Computed values

* amorphous InGaZnO₄ with a low mass density of 4.75 g cm⁻³, H atom (of a hydroxyl; nearest O at 0.998 and 1.73 Å; its O has Zn at 2.00 Å (which has 4 O), Zn at 2.01 Å (4 O), Zn at 2.06 Å (4 O)) at interstitial H (charge -1; as a hydroxyl; nearest metals Zn at 2.4 Å, Zn at 2.4 Å, Zn at 2.5 Å, Zn at 2.5 Å and Ga at 2.6 Å): LAK on r2SCAN geometries (remark: such values missed their lab check, which had only other elements; a learned potential made the glass; it may ionize in a larger cell; metals trap two of the electrons, and in HSE06 such forms are almost never as stable as charge +1) quadrupole coupling C_Q of ²H 0.194 MHz, field-gradient asymmetry η 0.04